Calculated properties

r2SCAN predicts that Mo [Im$\bar{3}$m] (uniaxial tension along [111] superimposed on a constant hydrostatic tensile stress of 2 GPa, other stress components relaxed, stress and strain relative to the hydrostatic state) (remark: past the first instability in r2SCAN) has a distance between the Mo-Mo neighbours that the load stretches most (at 22.5% tensile strain) of 3.352 Å, a distance between the Mo-Mo neighbours that the load stretches most (at 25% tensile strain) of 3.420 Å and a distance between the Mo-Mo neighbours that the load stretches most (at 27.5% tensile strain) of 3.488 Å.